crystal  case  functional  remark  result
AlP (F-43m) with S replacing 1.56% of the P atoms (3.8×10²⁰ cm⁻³)  periodic array of neutral dopants, at the undoped r2SCAN lattice, no spin-orbit coupling  TASK on r²SCAN geometries  not checked against measurements  number of free electrons per dopant 1
MgZnO₂(Pmc21):Al_Zn 12.5%, 2.6×10²¹ cm⁻³  ordered alloy, periodic array of neutral dopants, at the undoped r2SCAN lattice, no spin-orbit coupling  HSE06 on r²SCAN geometries  not checked against measurements  number of free electrons per dopant 1; calculated band gap of the undoped host 3.845 eV